Computed values

Crystal  System  Functional  Spin population summed over all Hf atoms [electrons]  Spin population summed over all O atoms [electrons]  Spin population summed over all Y atoms [electrons]  Spin population summed over all Zr atoms [electrons]
monoclinic hafnium dioxide  $\mathrm{Y_{Hf}}$–$\mathrm{Zr_{Hf}}$ pair, spin-1 center in the +1 charge state, symmetry close to C1  r²SCAN on HSE06 geometries  -0.07  2.08  -0.01  0.00